Computed values

crystal; symmetry; system; functional; remark; result
α-cristobalite SiO2(101) surface with 4.9 single silanol groups per nm²; -; "surface O atom (bonded to H and Si, and to Hf of the adsorbate; donating an H bond to Cl; 0.2 Å above the adsorbate-free surface's top heavy atom) beside the adsorbed product of the step Ta-O-H* + HfCl4 → Ta-O-HfCl3* + HCl (earlier: TaCl5 binds at O-H and loses Cl as HCl, then H2O replaces the grafted group's Cl with OH, releasing HCl (four times)), coverage 0.61 per nm²"; r²SCAN on r²SCAN+rVV10 geometries; the product may have lower forms; "Bader effective charge of oxygen in the ground state -1.48 e; final-state Bader charge of O, including the core-hole charge -0.90 e"
monoclinic HfO2; P21/c; interstitial N next to interstitial N, charge 0; DFT (r2SCAN); -; "Bader atomic charge at a single O site (distance to defect centre: 2.2 Å) -1.20 e; Bader atomic charge at a single O site (distance to defect centre: 2.3 Å) -1.23 e; Bader atomic charge at a single O site (distance to defect centre: 2.4 Å) -1.29 e; Bader atomic charge at a single Hf site (distance to defect centre: 2.4 Å) 2.64 e; Bader atomic charge at a single O site (distance to defect centre: 2.5 Å) -1.34 e; Bader atomic charge at a single Hf site (distance to defect centre: 2.5 Å) 2.64 e"
a-Al2O3 with OH coverage of 7.2 nm⁻²; -; "surface O atom (bonded to 3 Al; accepting an H bond from O; 3.0 Å below the adsorbate-free surface's top heavy atom) beside intact adsorbed SiF4, coverage 0.90 per nm²"; r²SCAN on r²SCAN+rVV10 geometries; "one small patch, and a learned potential made the glass; the surface is metastable, as it has a lower form; a bond of the surface opens"; "Bader effective charge of oxygen in the ground state -1.63 e; final-state Bader charge of O, including the core-hole charge -0.93 e"